{"formula": "Sr2Pt4SbAs2", "sg": "I-4m2, #119", "xc": "DFT-r2SCAN", "formation enthalpy [eV per atom]": -0.86}